DFT results

Crystal	Symmetry	System	Functional	Remark	Result	expt.
B2 KCl	Pm-3m	(110) surface, 7.9 Å film	DFT (LDA)	-	ionization energy 5.75 eV	KCl (phase not stated): ionisation energy 8.6 eV (valence band below vacuum level, electron absorption)
MgO	Fm-3m	(110) surface, 22.5 Å film	DFT-PBEsol	doubtful: it includes the strain energy of another functional's geometry	surface energy 2.53 J/m2	MgO (Fm-3m): surface energy 1.2 J/m² (experimental)
Ta₅NbN₆	P6̄2m	-	MACE-MPA-0 (machine-learned potential)	-	elastic constant C44 91.78 GPa; highest zone-centre vibration of the computed cell 501.5 cm⁻¹; energy of mixing from TaN and NbN in the P-62m structure -2.909 meV/atom	-
WMo2	P-3m1	(10-10) surface, 15.4 Å film	DFT (LDA)	doubtful: it includes the strain energy of another functional's geometry	surface energy 3.60 J/m2	-